{"compound": "an In dangling bond (backed by two P and one O) with added OH near the interface of HfO2 on In-terminated InP(001)", "system": "1.0 Å into the InP from interface 2, the lower cation-terminated (001) face of InP against HfO2", "method": "hybrid DFT (HSE06)", "remark": "one site in one model; the passivant also bonds to other atoms; its depth differs with its charge", "total spin magnetization in charge state 0 [μB]": 0.00}
{"compound": "copper substituting for gallium together with added hydrogen near the amorphous SiO2/amorphous InGaZnO4 interface", "system": "2.8 Å into the amorphous InGaZnO4 from interface 1", "method": "hybrid DFT (HSE06)", "remark": "one site in one model", "total spin magnetization in charge state 0 [μB]": 1, "largest atomic Hirshfeld spin population, on Cu, charge state 0 [μB]": 0.77}
{"compound": "N vacancy near the amorphous Al2O3/amorphous Si3N4 interface", "system": "1.8 Å into the amorphous Si3N4 from interface 2, at a site bonded to 3 Si", "method": "hybrid DFT (HSE06)", "remark": "one site in one model", "total spin magnetization in charge state +1 [μB]": 0.00, "nearest Si–Si spacing across the vacancy for q = +1 [Å]": 2.42}
{"compound": "one Cl atom on free-standing graphene with a divacancy whose 4 rim atoms are replaced by N and O in turn", "system": "at the transition state for passing through", "method": "r²SCAN+rVV10", "remark": "bonds of the sheet break open", "total magnetic moment μ_tot (spin contribution) [μB]": 0.99}
{"compound": "interstitial nitrogen near the interface of SiO2 on Si3N4", "system": "3.1 Å into the amorphous Si3N4 from interface 1, bonded to 1 N + 2 Si at charge +1, bonded to 3 Si at charge -3", "method": "hybrid DFT (HSE06)", "remark": "one site in one model", "total spin magnetization in charge state +1 [μB]": 0.00, "d_min of the N atom (bond to N, q = +1) [Å]": 1.238, "intrinsic atomic orbital (IAO) partial charge of N in charge state +1 [e]": -0.33}
{"compound": "carbon interstitial near the interface of nitrided SiO2 on polar 4H-SiC surfaces", "system": "5.6 Å into the amorphous SiO2 from interface 2, the C face, (000-1), of 4H-SiC against nitrided SiO2, bonded to 2 O + 1 Si at charge +2, bonded to 1 O + 2 Si at charge -2", "method": "hybrid DFT (HSE06)", "remark": "one site in one model", "total spin magnetization in charge state 0 [μB]": 0.00, "minimum bond length at the C atom (C–O bond), charge state 0 [Å]": 1.216, "intrinsic atomic orbital (IAO) partial charge of C in charge state 0 [e]": -0.19}
{"compound": "V_Ge near the interface of SiO2 on a strain-relaxed Si0.25Ge0.75(001) substrate", "system": "3.3 Å into the Si0.25Ge0.75 from interface 2, at a site bonded to 3 Ge + 1 Si", "method": "hybrid DFT (HSE06)", "remark": "one site in one model", "total spin magnetization in charge state -1 [μB]": 1, "nearest Ge–Ge spacing across the vacancy for q = -1 [Å]": 2.77, "largest atomic Hirshfeld spin population, on Si, charge state -1 [μB]": 0.45}
{"compound": "complex of an O vacancy and 2 substitutional La (replacing 2 neighboring Hf) close to the amorphous HfO2/amorphous SiO2 interface", "system": "2.7 Å into the amorphous HfO2 from interface 1", "method": "hybrid DFT (HSE06)", "remark": "one site in one model", "total spin magnetization in charge state 0 [μB]": 0.00}
{"compound": "P on Si's site with added H near the interface of SiO2 on Si(001) (model 3)", "system": "7.7 Å into the Si from interface 1", "method": "hybrid DFT (HSE06)", "remark": "one site in one model", "total spin magnetization in charge state +1 [μB]": 1, "largest atomic Hirshfeld spin population, on P, charge state +1 [μB]": 0.27}
{"compound": "an extra Ga atom in silicon-rich hydrogenated amorphous silicon nitride (SiN:H) with 13% H", "system": "charge +1, mean over cells", "method": "DFT (r2SCAN)", "remark": "the glass is a bond-switching model", "total magnetization at the diffusion saddle point [μB]": 0.0, "distance between Ga and the closest neighboring atom in the activated state of migration [Å]": 1.82, "strain energy of the glass at the transition state of migration [eV]": 2.83}
{"compound": "a Si vacancy with added H near the interface of Si2N2O on Si(001)", "system": "3.5 Å into the Si from interface 1", "method": "hybrid DFT (HSE06)", "remark": "one site in one model; a broken-symmetry spin state", "total spin magnetization in charge state 0 [μB]": 1, "minimum bond length at the H atom (H–Si bond), charge state 0 [Å]": 1.492, "intrinsic atomic orbital (IAO) partial charge of H in charge state 0 [e]": -0.08, "largest atomic Hirshfeld spin population, on Si, charge state 0 [μB]": 0.58}